Crystal; Space group; System; Theory; Remark; Result
monoclinic GaCd2AgSe4; Cm, No. 8; -; r2SCAN+rVV10; -; κL along the highest-κ direction at 300 K (r2SCAN, BTE) 1.03 W/mK
tetragonal Zn2GeS4; I-42m, No. 121; -; r2SCAN+rVV10; -; κL along the highest-κ direction at 300 K (r2SCAN, BTE) 16.76 W/mK
pyrochlore Lu2Ge2O7; -; -; r²SCAN; -; κL along the highest-κ direction at 300 K (r2SCAN, BTE) 4.69 W/mK
orthorhombic Nb8SrO14; Pbam, No. 55; -; r²SCAN; -; κL along the highest-κ direction at 300 K (r2SCAN, BTE) 5.05 W/mK
orthorhombic ZnCa2Se2S; Cmc2_1, No. 36; -; r²SCAN; -; κL along the highest-κ direction at 300 K (r2SCAN, BTE) 2.23 W/mK
chalcopyrite MgSiAs2; -; -; r²SCAN; -; κL along the highest-κ direction at 300 K (r2SCAN, BTE) 21.36 W/mK
delafossite GaCuO2; -; -; r2SCAN+rVV10; -; κL along the highest-κ direction at 300 K (r2SCAN, BTE) 47.10 W/mK
orthorhombic MgSiN2; Pna2_1, No. 33; -; r²SCAN; -; κL along the highest-κ direction at 300 K (r2SCAN, BTE) 60.91 W/mK
Al4As2O9; Pbam; -; r²SCAN; -; κL along the highest-κ direction at 300 K (r2SCAN, BTE) 21.44 W/mK
orthorhombic AlCuSeS; I2_12_12_1, No. 24; -; r2SCAN+rVV10; -; κL along the highest-κ direction at 300 K (r2SCAN, BTE) 6.03 W/mK
tetragonal SnMgCu2Te4; I-42m, No. 121; -; r²SCAN; -; κL along the highest-κ direction at 300 K (r2SCAN, BTE) 6.43 W/mK
monoclinic V2InO5; C2/c, No. 15; temperature: 300, grain: 50; r²SCAN; without scattering by electrons or spins; "κL along the highest-κ direction at 300 K (r2SCAN, BTE) 7.31 W/mK; lattice contribution to the thermal conductivity at 300 K (directional average, single isotope per element, r2SCAN + BTE) 6.74 W/mK; aa component of the lattice thermal conductivity tensor at 300 K (BTE with r2SCAN force constants) 5.89 W/mK; BTE-calculated b-direction phonon thermal conductivity κph at 300 K in r2SCAN 7.05 W/mK; κL along c at 300 K (r2SCAN-BTE) 7.28 W/mK"
boron subarsenide (B6As); -; -; r²SCAN; -; "κL along the highest-κ direction at 300 K (r2SCAN, BTE) 147.90 W/mK; increase in κL from natural abundance to isotopically pure at 300 K in r2SCAN 8.0 %"
tetragonal Be4CdTe5; I-4m2, No. 119; -; r²SCAN; -; κL along the highest-κ direction at 300 K (r2SCAN, BTE) 13.88 W/mK
monoclinic Sn9TiO20; C2/m, No. 12; -; r2SCAN+rVV10; -; κL along the highest-κ direction at 300 K (r2SCAN, BTE) 28.67 W/mK
tetragonal SnBeCu2Te4; I-4, No. 82; -; r²SCAN; -; κL along the highest-κ direction at 300 K (r2SCAN, BTE) 8.71 W/mK
CaAu2O4; I41/a; -; r²SCAN; -; κL along the highest-κ direction at 300 K (r2SCAN, BTE) 11.99 W/mK
orthorhombic AlZnSbTe; Pmc2_1, No. 26; temperature: 300; r²SCAN; -; "κL along the highest-κ direction at 300 K (r2SCAN, BTE) 13.04 W/mK; lattice contribution to the thermal conductivity at 300 K (directional average, single isotope per element, r2SCAN + BTE) 12.62 W/mK; Γ_4ph/Γ_total of heat-carrying phonons at 300 K (r2SCAN, BTE) 13.0 %; phonon MFP at 50% of cumulative κL at 300 K from the Boltzmann transport equation with r2SCAN 175.9 nm; aa component of the lattice thermal conductivity tensor at 300 K (BTE with r2SCAN force constants) 13.04 W/mK; BTE-calculated b-direction phonon thermal conductivity κph at 300 K in r2SCAN 11.92 W/mK"
tetragonal BeAg2GeSe4; I-4, No. 82; -; r²SCAN; -; κL along the highest-κ direction at 300 K (r2SCAN, BTE) 0.87 W/mK
cubic PdSi64; P-43m, No. 215; -; r²SCAN; -; κL along the highest-κ direction at 300 K (r2SCAN, BTE) 7.67 W/mK
PS2; P21; -; r2SCAN+rVV10; -; κL along the highest-κ direction at 300 K (r2SCAN, BTE) 2.24 W/mK
tetragonal BeZnTe2; I-42d, No. 122; temperature: 300; r2SCAN+rVV10; -; "κL along the highest-κ direction at 300 K (r2SCAN, BTE) 17.23 W/mK; lattice contribution to the thermal conductivity at 300 K (directional average, single isotope per element, r2SCAN + BTE) 17.80 W/mK; Γ_4ph/Γ_total of heat-carrying phonons at 300 K (r2SCAN, BTE) 9.4 %; phonon MFP at 50% of cumulative κL at 300 K from the Boltzmann transport equation with r2SCAN 205.5 nm; aa component of the lattice thermal conductivity tensor at 300 K (BTE with r2SCAN force constants) 17.23 W/mK; BTE-calculated b-direction phonon thermal conductivity κph at 300 K in r2SCAN 17.23 W/mK"
tetragonal InZn2CuSe4; I-42m, No. 121; -; r2SCAN+rVV10; -; κL along the highest-κ direction at 300 K (r2SCAN, BTE) 8.66 W/mK
rhombohedral K12Rb2Se7; R-3, No. 148; temperature: 300; r²SCAN; -; "κL along the highest-κ direction at 300 K (r2SCAN, BTE) 1.57 W/mK; lattice contribution to the thermal conductivity at 300 K (directional average, single isotope per element, r2SCAN + BTE) 1.57 W/mK; Γ_4ph/Γ_total of heat-carrying phonons at 300 K (r2SCAN, BTE) 9.3 %; phonon MFP at 50% of cumulative κL at 300 K from the Boltzmann transport equation with r2SCAN 32.8 nm; aa component of the lattice thermal conductivity tensor at 300 K (BTE with r2SCAN force constants) 1.56 W/mK; BTE-calculated b-direction phonon thermal conductivity κph at 300 K in r2SCAN 1.56 W/mK"